Calculated properties

| crystal | space group | functional | volume [Å³ per atom] |
|---|---|---|---|
| Pb5Mg2S4Se3 | R3m | PBEsol | 25 |